First-principles data

r2SCAN predicts that hexagonal YAuSn (P63mc) has a ρel-ph (T = 300 K, lowest-resistivity direction) of 38.26 uOhm cm, a maximum-to-minimum directional resistivity ratio of 3.23, a r2SCAN electron-phonon resistivity at 77 K in the Ziman approximation of 9.95 uOhm cm, a temperature coefficient of the phonon-limited resistivity at 300 K in r2SCAN of 0.347 % per K, an electron transport lifetime τtr at 300 K (Drude model, r2SCAN) of 41.4 fs and a r2SCAN plasma frequency of 1.54 eV.

r2SCAN predicts that tetragonal SrAu2Al2 (P4/nmm) has a ρel-ph (T = 300 K, lowest-resistivity direction) of 19.51 uOhm cm.

PBEsol predicts that TaC (P63/mmc) has a ρel-ph (T = 300 K, lowest-resistivity direction) of 12.16 uOhm cm, a maximum-to-minimum directional resistivity ratio of 3.20 and an electrical resistivity of a square nanowire 8 nm wide at 300 K of 17.2 uOhm cm.

PBEsol gives tetragonal LaAuAl3 (I4mm) a ρel-ph (T = 300 K, lowest-resistivity direction) of 13.58 uOhm cm, a maximum-to-minimum directional resistivity ratio of 1.23, a phonon-limited electrical resistivity at 77 K from the Ziman formula of 2.30 uOhm cm, a phonon-limited temperature coefficient of resistivity α (300 K) of 0.37 % per K, a Drude relaxation time at 300 K of 20.6 fs and a PBEsol plasma energy of 4.05 eV.

PBEsol gives tetragonal LuCoAl5 (P4/mmm) a ρel-ph (T = 300 K, lowest-resistivity direction) of 7.76 uOhm cm, a maximum-to-minimum directional resistivity ratio of 2.55, a phonon-limited electrical resistivity at 77 K from the Ziman formula of 1.05 uOhm cm, a phonon-limited temperature coefficient of resistivity α (300 K) of 0.39 % per K, a Drude relaxation time at 300 K of 23.2 fs and a PBEsol plasma energy of 4.66 eV.

PBEsol predicts that tetragonal TlCu2Se2 (I4/mmm) has a ρel-ph (T = 300 K, lowest-resistivity direction) of 28.34 uOhm cm, a maximum-to-minimum directional resistivity ratio of 2.23, a phonon-limited electrical resistivity at 77 K from the Ziman formula of 6.80 uOhm cm, a phonon-limited temperature coefficient of resistivity α (300 K) of 0.35 % per K, a Drude relaxation time at 300 K of 12.8 fs and a PBEsol plasma energy of 3.32 eV.

PBEsol predicts that Zr2InC MAX phase has a ρel-ph (T = 300 K, lowest-resistivity direction) of 10.76 uOhm cm, a maximum-to-minimum directional resistivity ratio of 5.08 and an electrical resistivity of a square nanowire 8 nm wide at 300 K of 21.4 uOhm cm.

r2SCAN predicts that rhombohedral CuTe (R-3m) has a ρel-ph (T = 300 K, lowest-resistivity direction) of 20.22 uOhm cm, a maximum-to-minimum directional resistivity ratio of 3.57, a r2SCAN electron-phonon resistivity at 77 K in the Ziman approximation of 5.55 uOhm cm, a temperature coefficient of the phonon-limited resistivity at 300 K in r2SCAN of 0.345 % per K, an electron transport lifetime τtr at 300 K (Drude model, r2SCAN) of 9.5 fs and a r2SCAN plasma frequency of 4.40 eV.

PBEsol predicts that yuanjiangite (AuSn) has a ρel-ph (T = 300 K, lowest-resistivity direction) of 9.91 uOhm cm, a maximum-to-minimum directional resistivity ratio of 1.40, a phonon-limited electrical resistivity at 77 K from the Ziman formula of 2.48 uOhm cm, a phonon-limited temperature coefficient of resistivity α (300 K) of 0.34 % per K, a Drude relaxation time at 300 K of 8.3 fs and a PBEsol plasma energy of 7.35 eV.

PBEsol predicts that ThCr2Si2-type ScCo2Si2 has a ρel-ph (T = 300 K, lowest-resistivity direction) of 10.57 uOhm cm, a maximum-to-minimum directional resistivity ratio of 2.14, a phonon-limited electrical resistivity at 77 K from the Ziman formula of 1.69 uOhm cm, a phonon-limited temperature coefficient of resistivity α (300 K) of 0.40 % per K, a Drude relaxation time at 300 K of 18.8 fs and a PBEsol plasma energy of 3.98 eV.

PBEsol predicts that trigonal La2PI2 (P-3m1) has a ρel-ph (T = 300 K, lowest-resistivity direction) of 28.08 uOhm cm, a maximum-to-minimum directional resistivity ratio of 43.13 and an electrical resistivity of a square nanowire 8 nm wide at 300 K of 46.3 uOhm cm.

PBEsol predicts that tetradymite-type Hf2PTe2 has a ρel-ph (T = 300 K, lowest-resistivity direction) of 27.42 uOhm cm, a maximum-to-minimum directional resistivity ratio of 2.69, a phonon-limited electrical resistivity at 77 K from the Ziman formula of 6.27 uOhm cm, a phonon-limited temperature coefficient of resistivity α (300 K) of 0.36 % per K, a Drude relaxation time at 300 K of 9.2 fs and a PBEsol plasma energy of 3.92 eV.

PBEsol predicts that hexagonal ordered Cs0.5Na0.5Hg2 (P6/mmm) has a ρel-ph (T = 300 K, lowest-resistivity direction) of 43.02 uOhm cm, a maximum-to-minimum directional resistivity ratio of 3.34, a phonon-limited electrical resistivity at 77 K from the Ziman formula of 13.97 uOhm cm, a phonon-limited temperature coefficient of resistivity α (300 K) of 0.33 % per K, a Drude relaxation time at 300 K of 6.3 fs and a PBEsol plasma energy of 3.73 eV.

PBEsol predicts that cubic MgIr4Al3 (Im-3m) has a ρel-ph (T = 300 K, lowest-resistivity direction) of 1.66 uOhm cm, a maximum-to-minimum directional resistivity ratio of 1.00, a phonon-limited electrical resistivity at 77 K from the Ziman formula of 0.23 uOhm cm, a phonon-limited temperature coefficient of resistivity α (300 K) of 0.39 % per K, a Drude relaxation time at 300 K of 84.0 fs and a PBEsol plasma energy of 5.91 eV.

PBEsol gives hexagonal InNbS2 (P63/mmc) a ρel-ph (T = 300 K, lowest-resistivity direction) of 57.19 uOhm cm, a maximum-to-minimum directional resistivity ratio of 1.06, a phonon-limited electrical resistivity at 77 K from the Ziman formula of 11.09 uOhm cm, a phonon-limited temperature coefficient of resistivity α (300 K) of 0.36 % per K, a Drude relaxation time at 300 K of 8.1 fs and a PBEsol plasma energy of 3.21 eV.

PBEsol gives hexagonal AlB2 (P6/mmm) a ρel-ph (T = 300 K, lowest-resistivity direction) of 3.32 uOhm cm, a maximum-to-minimum directional resistivity ratio of 1.15 and an electrical resistivity of a square nanowire 8 nm wide at 300 K of 12.3 uOhm cm.